Computed values

[LDA (VWN)] tin in Fm-3m (remark: doubtful: it includes the strain energy of another functional's geometry): energy relative to the diamond structure = 23.29 meV/atom